Simulation summary

Crystal & Method & Remark & Result \\
\hline
NbSe3(10-1) on top of trigonal La2O3(0001) & r²SCAN+rVV10 with HSE06 band edges & this method failed a lab check: a barrier's change between two metals on one substrate & electron barrier height 3.72 eV; hole barrier height 1.56 eV \\
SrO-terminated SrTiO3(001) (cubic perovskite type) covered by Pb(001) & r²SCAN+rVV10 with HSE06 band edges & - & electron barrier height 1.50 eV \\